formula	system	theory	remark	¹¹⁵In nuclear quadrupole coupling constant (C_Q) [MHz]
InGaZnO4 quenched into the amorphous state at 270 K ps⁻¹	In atom (bonded to 6 O at 2.14 to 2.37 Å), defect-free, melt-quenched sample 4	LAK on r2SCAN geometries	such values missed their lab check, which had only other elements; a learned potential made the glass	248